* YGa2AlP4 (Pm): HSE06@PBE calculated bandgap 1.67 eV
* orthorhombic Pb2Hg3SeTe4 (Imm2): hybrid DFT (HSE06) calculated bandgap 0.94 eV